DFT results

substitutional K on the W site in amorphous WSi2, mean across local environments, one per site by DFT (r2SCAN) (remark: not checked against measurements; a learned potential made the glass; only 2 sites gave a value; sites were chosen for an easy hop of the host's atom) -> migration barrier into a neighboring W vacancy 1.32 eV